Simulation summary

Q: What does r2SCAN give for the (011) surface plane of orthorhombic AgNi2Y6 (space group Immm) (no spin)?
A: The γ_surf is 1.09 J/m^2.

Q: What does r²SCAN+rVV10 give for hexagonal Fe3GeNb2 (space group P63/mmc)?
A: The average volume per atom is 13.7 Å3/atom.

Q: What does r2SCAN give for Ba4TiIr2O12 (space group P63mc)?
A: The theoretical VBM–CBM gap is 0.63 eV.

Q: What does r2SCAN give for orthorhombic Sc2Si (space group Pmma) (remark: the magnetic order is undecided)?
A: The maximum local magnetic moment is 0.27 μB, the μ0M is 0.02 T and the modulus of the electron spin polarization P(EF) is 3 %.